{"formula": "4H-silicon carbide", "case": "Al substitutional on Si adjacent to a C vacancy defect (AlSi–VC), 4H polytype, charge 0, spin 1/2, on the hexagonal site of C and the quasi-cubic site of Si, about Cs symmetry, nucleus: C with 4 Si at 1.87 to 1.89 Å, 1.87 Å from the atom with the most spin", "xc": "PBEsol on HSE06 geometries", "isotropic ¹³C hyperfine coupling a [MHz]": 12.7, "axial ¹³C hyperfine coupling b (A∥ = a + 2b) [MHz]": 4.57, "net spin on the atom (in its Voronoi cell) [electrons]": 0.049}
{"formula": "diamond (carbon)", "case": "substitutional Cu atom (CuC), charge 0, spin 3/2, about Td symmetry, nucleus: C with 4 C at 1.53 to 1.55 Å, 3.92 Å from the atom with the most spin, mean of 12 alike", "xc": "PBEsol on HSE06 geometries", "isotropic ¹³C hyperfine coupling a [MHz]": 8.34, "axial ¹³C hyperfine coupling b (A∥ = a + 2b) [MHz]": 1.50, "net spin on the atom (in its Voronoi cell) [electrons]": 0.033}